Sc-doped antipolar orthorhombic Pbca HfO$_2$ with 6.25% Sc on the cation sites and 1.56% charge-compensating O vacancies on the O sites, epitaxially strained to the (001) plane of the polar phase at +2% biaxial strain, in its own lowest-energy orientation, single Hf$_{30}$Sc$_2$O$_{63}$ SQS
functional: DFT-LDA
remark: not checked against measurements
energy relative to the polar o-phase (Pca2_1) film: -27.3 meV per formula unit

t-Hf$_{0.5}$Zr$_{0.5}$O$_2$:Sr (P42/nmc) with 6.25% Sr on the cation sublattice and 3.12% charge-compensating V_O on the O sublattice, epitaxially strained to the (001) plane of the polar phase at 0% biaxial strain, in its own lowest-energy orientation, single Hf$_{15}$Zr$_{15}$Sr$_2$O$_{62}$ SQS
functional: DFT (PBEsol)
remark: the same calculation in r2SCAN+rVV10 missed its lab check; the tetragonal cell is distorted, and is tetragonal only on average
energy relative to the polar o-phase (Pca2_1) film: -7.5 meV per formula unit